ωB97M-V//ωB97X-D3(BJ) run on the gas-phase ion-pair formation e⁻ + SiHEt2 → SiHEt⁻ + C2H5⁺ + e⁻ (remark: not checked against measurements) finished: thermodynamic threshold (T = 0 K) = 9.76 eV